Calculated properties

[r2SCAN] Mn3Co4Al (I4/mmm, tetragonal), (213) surface: surface formation energy = 2.5 J m⁻²
[PBEsol, at the ground state's structure] NaCaPO4 (Pnma, orthorhombic): predicted Ce³⁺ 5d level position below the host CBM = 0.94 eV
[r2SCAN+U] Ni9Al2O12 (C2/m, monoclinic): mean atomic volume = 9 Å^3/atom
[r2SCAN+rVV10] chalcopyrite ZnSnP2 (I-42d, tetragonal): elastic shear modulus = 44 GPa, Young's modulus = 110 GPa
[r2SCAN+rVV10] GaAsO4 (P2_1/c, monoclinic): formation energy from the elements = -1.7 eV/atom; vs observed: GaAsO4 (P3121): formation enthalpy = -240.6 kcal/mol (298 K)
[HSE06] AlVO4 (Cmcm, orthorhombic): computed lowest direct bandgap = 4.88 eV, mass density = 3.65 g/cc, E_compound − E_competing phases = 32 meV/atom
[r2SCAN] NiGe2 (P4/mbm, tetragonal), (203) surface, spin-paired calculation: vacuum work function = 4.6 eV
[r2SCAN+rVV10] CoNi24Bi15S16 (Pm) (remark: the magnetic order is undecided): maximum on-site magnetic moment = 1.98 μB, magnetic polarization J = 0.02 T, absolute DOS spin polarization at E_F = 1 %, E(lowest non-FM order) − E(FM) = 0.0 meV per magnetic atom